According to HSE06, a vacancy of Hf in monoclinic HfO2 [P21/c] (net spin 1 μB at charge -3 and 0 μB at charge -4) (remark: one charge is never the lowest (negative U); the carrier changes its orbital on the way; such barriers missed their lab check, and real ones can be far lower) has a classical capture barrier from the configuration-coordinate curves (electron capture at charge -3) of 0.70 eV and a Marcus capture barrier (electron capture at charge -3) of 0.95 eV.